Simulation summary

5-atom Au nanocluster on the clean (10-10) face of wurtzite-type ZnO, putative global minimum, unreacted with the surface by r²SCAN+rVV10 (remark: this method missed its lab check; a larger cell may hold a lower, longer shape) → E_b/n relative to isolated adatoms (positive = attractive) 0.98 eV, energy cost of splitting off one atom as an isolated adatom 0.79 eV, energy per atom above the bulk-metal reference 1.07 eV, binding energy per atom relative to free atoms (positive = bound) 2.75 eV, reaction energy for dissociation into adsorbed fragments of 3 and 2 atoms 0.85 eV
4-atom Mo cluster on bare β-Si3N4(0001), putative global minimum, unreacted with the surface by PBEsol (remark: the same calculation in r2SCAN+rVV10 missed its lab check; an atom lies within the surface; the surface is metastable, as it has a lower form) → E_b/n relative to isolated adatoms (positive = attractive) 0.18 eV, energy cost of splitting off one atom as an isolated adatom 0.12 eV, energy per atom above the bulk-metal reference 0.93 eV, binding energy per atom relative to free atoms (positive = bound) 6.19 eV, reaction energy for dissociation into adsorbed fragments of 2 and 2 atoms -1.32 eV
a 2-atom Pd cluster on Ru(0001), with a quarter layer of O in hcp hollows (2×2), lowest form found, unreacted with the surface by PBEsol (remark: the same calculation in r2SCAN+rVV10 missed its lab check) → E_b/n relative to isolated adatoms (positive = attractive) 0.06 eV, energy cost of splitting off one atom as an isolated adatom 0.12 eV, energy per atom above the bulk-metal reference 0.71 eV, binding energy per atom relative to free atoms (positive = bound) 3.73 eV
a 3-atom Ta cluster on W(110), lowest form found, unreacted with the surface by RPBE (remark: the same calculation in r2SCAN+rVV10 missed its lab check) → E_b/n relative to isolated adatoms (positive = attractive) 0.36 eV, energy cost of splitting off one atom as an isolated adatom 0.71 eV, energy per atom above the bulk-metal reference 0.43 eV, binding energy per atom relative to free atoms (positive = bound) 7.05 eV
supported Ta_2 cluster on a single layer of MoS2, putative global minimum, unreacted with the surface by PBEsol (remark: the same calculation in r2SCAN+rVV10 missed its lab check; a much lower form may have been missed; rests on an intact structure that is metastable against reacting with the surface) → E_b/n relative to isolated adatoms (positive = attractive) 0.81 eV, energy cost of splitting off one atom as an isolated adatom 1.62 eV, energy per atom above the bulk-metal reference 4.45 eV, binding energy per atom relative to free atoms (positive = bound) 4.48 eV
a 2-atom Cu cluster on α-cristobalite SiO2(101) with 4.9 single silanols per nm², lowest form found, unreacted with the surface by HSE06+D3(BJ)//r²SCAN+rVV10 (remark: the same calculation in r2SCAN+rVV10 missed its lab check) → E_b/n relative to isolated adatoms (positive = attractive) 1.12 eV, energy cost of splitting off one atom as an isolated adatom 2.23 eV, binding energy per atom relative to free atoms (positive = bound) 1.53 eV
Ti_2 cluster on graphene, putative global minimum, unreacted with the surface by PBEsol (remark: the same calculation in r2SCAN+rVV10 missed its lab check) → E_b/n relative to isolated adatoms (positive = attractive) 1.04 eV, energy cost of splitting off one atom as an isolated adatom 2.08 eV, energy per atom above the bulk-metal reference 2.68 eV, binding energy per atom relative to free atoms (positive = bound) 3.14 eV
a 2-atom Ta cluster on bare GaN(10-10), lowest form found, unreacted with the surface by HSE06+D3(BJ)//r²SCAN+rVV10 (remark: the same calculation in r2SCAN+rVV10 missed its lab check; rests on an intact structure that is metastable against reacting with the surface) → E_b/n relative to isolated adatoms (positive = attractive) -0.25 eV, energy cost of splitting off one atom as an isolated adatom -0.50 eV, binding energy per atom relative to free atoms (positive = bound) 5.65 eV
MgO(100)-supported Ti_2 cluster (bare support), putative global minimum, unreacted with the surface by r²SCAN+rVV10 (remark: this method missed its lab check) → E_b/n relative to isolated adatoms (positive = attractive) 0.63 eV, energy cost of splitting off one atom as an isolated adatom 1.25 eV, energy per atom above the bulk-metal reference 2.72 eV, binding energy per atom relative to free atoms (positive = bound) 2.16 eV
Mo_2 adsorbed on pristine rutile TiO2(110), putative global minimum, unreacted with the surface by HSE06+D3(BJ)//r²SCAN+rVV10 (remark: the same calculation in r2SCAN+rVV10 missed its lab check; the program warned about an electronic state; depends on the slab's thickness) → E_b/n relative to isolated adatoms (positive = attractive) 0.90 eV, energy cost of splitting off one atom as an isolated adatom 1.80 eV, binding energy per atom relative to free atoms (positive = bound) 3.13 eV
a 3-atom Ni cluster on bare TiN(111), ending in Ti, lowest form found, unreacted with the surface by RPBE (remark: the same calculation in r2SCAN+rVV10 missed its lab check; the program warned about an electronic state; the slab's magnetism may be an artefact) → E_b/n relative to isolated adatoms (positive = attractive) 0.16 eV, energy cost of splitting off one atom as an isolated adatom 0.34 eV, energy per atom above the bulk-metal reference -0.18 eV, binding energy per atom relative to free atoms (positive = bound) 4.31 eV
supported Mn_2 cluster on a single layer of WSe2, putative global minimum, unreacted with the surface by PBEsol (remark: the same calculation in r2SCAN+rVV10 missed its lab check) → E_b/n relative to isolated adatoms (positive = attractive) 0.48 eV, energy cost of splitting off one atom as an isolated adatom 0.95 eV, binding energy per atom relative to free atoms (positive = bound) 1.27 eV
Mg_4 cluster on the clean distorted cubic TaN(100) surface, putative global minimum, unreacted with the surface by r²SCAN+rVV10 (remark: this method missed its lab check; a larger cell may hold a lower, longer shape; the program warned about an electronic state; the slab's magnetism may be an artefact; a soft, vacancy-free slab, unlike the real crystal) → E_b/n relative to isolated adatoms (positive = attractive) 0.40 eV, energy cost of splitting off one atom as an isolated adatom 0.36 eV, energy per atom above the bulk-metal reference 0.09 eV, binding energy per atom relative to free atoms (positive = bound) 1.73 eV, reaction energy for dissociation into adsorbed fragments of 2 and 2 atoms 0.44 eV
NiAl(110)-supported Ni_2 cluster (bare support), putative global minimum, unreacted with the surface by r²SCAN+rVV10 (remark: this method missed its lab check) → E_b/n relative to isolated adatoms (positive = attractive) 0.12 eV, energy cost of splitting off one atom as an isolated adatom 0.24 eV, energy per atom above the bulk-metal reference 1.08 eV, binding energy per atom relative to free atoms (positive = bound) 3.76 eV
Bi_5 cluster adsorbed on Ta(110), putative global minimum, unreacted with the surface by r²SCAN+rVV10 (remark: this method missed its lab check; a larger cell may hold a lower, longer shape) → E_b/n relative to isolated adatoms (positive = attractive) 0.04 eV, energy cost of splitting off one atom as an isolated adatom -0.03 eV, binding energy per atom relative to free atoms (positive = bound) 4.28 eV, reaction energy for dissociation into adsorbed fragments of 3 and 2 atoms -0.02 eV
Al_4 cluster adsorbed on Co(0001), putative global minimum, unreacted with the surface by RPBE (remark: the same calculation in r2SCAN+rVV10 missed its lab check; a larger cell may hold a lower, longer shape) → E_b/n relative to isolated adatoms (positive = attractive) 0.33 eV, energy cost of splitting off one atom as an isolated adatom 0.35 eV, energy per atom above the bulk-metal reference -0.29 eV, binding energy per atom relative to free atoms (positive = bound) 3.45 eV, reaction energy for dissociation into adsorbed fragments of 2 and 2 atoms 0.74 eV
In2 supported on H-capped Si(111), with a single H atom per top-layer Si atom, putative global minimum, unreacted with the surface by r²SCAN+rVV10 (remark: this method missed its lab check; rests on an intact structure that is metastable against reacting with the surface) → E_b/n relative to isolated adatoms (positive = attractive) 0.27 eV, energy cost of splitting off one atom as an isolated adatom 0.55 eV, binding energy per atom relative to free atoms (positive = bound) 1.03 eV
Al_2 on hydroxylated α-Al2O3(0001) (15.3 bridging OH nm⁻²), putative global minimum, unreacted with the surface by HSE06+D3(BJ)//r²SCAN+rVV10 (remark: the same calculation in r2SCAN+rVV10 missed its lab check) → E_b/n relative to isolated adatoms (positive = attractive) 0.21 eV, energy cost of splitting off one atom as an isolated adatom 0.41 eV, binding energy per atom relative to free atoms (positive = bound) 1.64 eV
Co_3 cluster adsorbed on Mo(110), putative global minimum, unreacted with the surface by RPBE (remark: the same calculation in r2SCAN+rVV10 missed its lab check; its magnetic state differs between methods) → E_b/n relative to isolated adatoms (positive = attractive) 0.07 eV, energy cost of splitting off one atom as an isolated adatom 0.06 eV, energy per atom above the bulk-metal reference 0.33 eV, binding energy per atom relative to free atoms (positive = bound) 4.03 eV
Ag_3 cluster adsorbed on Ir(111), putative global minimum, unreacted with the surface by PBEsol (remark: the same calculation in r2SCAN+rVV10 missed its lab check) → E_b/n relative to isolated adatoms (positive = attractive) 0.12 eV, energy cost of splitting off one atom as an isolated adatom 0.25 eV, energy per atom above the bulk-metal reference 0.11 eV, binding energy per atom relative to free atoms (positive = bound) 2.98 eV
AlN(10-10)-supported Ni_2 cluster (bare support), putative global minimum, unreacted with the surface by rev-vdW-DF2 (remark: the same calculation in r2SCAN+rVV10 missed its lab check) → E_b/n relative to isolated adatoms (positive = attractive) 0.64 eV, energy cost of splitting off one atom as an isolated adatom 1.29 eV, energy per atom above the bulk-metal reference 1.37 eV
Ta_4/m-HfO2(-111) (clean surface), putative global minimum, unreacted with the surface by rev-vdW-DF2 (remark: the same calculation in r2SCAN+rVV10 missed its lab check; rests on an intact structure that is metastable against reacting with the surface) → E_b/n relative to isolated adatoms (positive = attractive) 2.27 eV, energy cost of splitting off one atom as an isolated adatom 2.79 eV, reaction energy for dissociation into adsorbed fragments of 2 and 2 atoms 3.94 eV
Cu_5 adsorbed on 4H-SiC(0001) precovered with 1 ML of H (one atop each topmost Si), putative global minimum, unreacted with the surface by r²SCAN+rVV10 (remark: this method missed its lab check; rests on an intact structure that is metastable against reacting with the surface) → E_b/n relative to isolated adatoms (positive = attractive) 1.45 eV, energy cost of splitting off one atom as an isolated adatom 1.94 eV, energy per atom above the bulk-metal reference 1.94 eV, binding energy per atom relative to free atoms (positive = bound) 2.19 eV, reaction energy for dissociation into adsorbed fragments of 3 and 2 atoms 1.99 eV
Co_6 cluster adsorbed on Rh(111), putative global minimum, unreacted with the surface by RPBE (remark: the same calculation in r2SCAN+rVV10 missed its lab check) → E_b/n relative to isolated adatoms (positive = attractive) 0.57 eV, energy cost of splitting off one atom as an isolated adatom 0.84 eV, energy per atom above the bulk-metal reference 0.59 eV, binding energy per atom relative to free atoms (positive = bound) 3.76 eV, reaction energy for dissociation into adsorbed fragments of 4 and 2 atoms 1.34 eV, reaction energy for dissociation into adsorbed fragments of 3 and 3 atoms 0.99 eV
supported Au_2 cluster on bare WC(0001), W-terminated, putative global minimum, unreacted with the surface by PBEsol (remark: the same calculation in r2SCAN+rVV10 missed its lab check) → E_b/n relative to isolated adatoms (positive = attractive) 0.01 eV, energy cost of splitting off one atom as an isolated adatom 0.02 eV, energy per atom above the bulk-metal reference -0.32 eV, binding energy per atom relative to free atoms (positive = bound) 4.06 eV
Au 4-mer on monolayer hexagonal BN, putative global minimum, unreacted with the surface by r²SCAN+rVV10 (remark: this method missed its lab check) → E_b/n relative to isolated adatoms (positive = attractive) 1.54 eV, energy cost of splitting off one atom as an isolated adatom 2.50 eV, energy per atom above the bulk-metal reference 1.74 eV, binding energy per atom relative to free atoms (positive = bound) 2.08 eV, reaction energy for dissociation into adsorbed fragments of 2 and 2 atoms 1.11 eV
a 6-atom Pt cluster on monolayer WS2, lowest form found, unreacted with the surface by PBEsol (remark: the same calculation in r2SCAN+rVV10 missed its lab check; the program warned about an electronic state) → E_b/n relative to isolated adatoms (positive = attractive) 1.10 eV, energy cost of splitting off one atom as an isolated adatom 1.71 eV, energy per atom above the bulk-metal reference 1.99 eV, binding energy per atom relative to free atoms (positive = bound) 4.43 eV, reaction energy for dissociation into adsorbed fragments of 4 and 2 atoms 2.63 eV, reaction energy for dissociation into adsorbed fragments of 3 and 3 atoms 3.25 eV
TaC(100)-supported Ir_3 cluster (bare support), putative global minimum, unreacted with the surface by r²SCAN+rVV10 (remark: this method missed its lab check) → E_b/n relative to isolated adatoms (positive = attractive) 0.73 eV, energy cost of splitting off one atom as an isolated adatom 1.10 eV, energy per atom above the bulk-metal reference 1.17 eV, binding energy per atom relative to free atoms (positive = bound) 6.41 eV
6-atom Mo cluster on bare Si0.5Ge0.5(100), with buckled dimers (p(2×2)), putative global minimum, unreacted with the surface by rev-vdW-DF2 (remark: the same calculation in r2SCAN+rVV10 missed its lab check; may include a change of the surface itself; an atom lies within the surface; a larger cell may hold a lower, longer shape; rests on an intact structure that is metastable against reacting with the surface) → E_b/n relative to isolated adatoms (positive = attractive) 0.91 eV, energy per atom above the bulk-metal reference 1.37 eV, binding energy per atom relative to free atoms (positive = bound) 5.39 eV, reaction energy for dissociation into adsorbed fragments of 3 and 3 atoms 0.80 eV
Ag_2 cluster adsorbed on Cu(100), putative global minimum, unreacted with the surface by r²SCAN+rVV10 (remark: this method missed its lab check) → E_b/n relative to isolated adatoms (positive = attractive) 0.11 eV, energy cost of splitting off one atom as an isolated adatom 0.23 eV, energy per atom above the bulk-metal reference 0.22 eV, binding energy per atom relative to free atoms (positive = bound) 2.95 eV
a 2-atom W cluster on Ti(0001), lowest form found, unreacted with the surface by RPBE (remark: the same calculation in r2SCAN+rVV10 missed its lab check; the slab's magnetism may be an artefact) → E_b/n relative to isolated adatoms (positive = attractive) 0.45 eV, energy cost of splitting off one atom as an isolated adatom 0.90 eV, energy per atom above the bulk-metal reference 1.80 eV, binding energy per atom relative to free atoms (positive = bound) 5.85 eV
Ag_4 on bare Ge(100)-p(2×2) with tilted (buckled) dimers, putative global minimum, unreacted with the surface by HSE06+D3(BJ)//r²SCAN+rVV10 (remark: the same calculation in r2SCAN+rVV10 missed its lab check; may include a change of the surface itself) → E_b/n relative to isolated adatoms (positive = attractive) 0.43 eV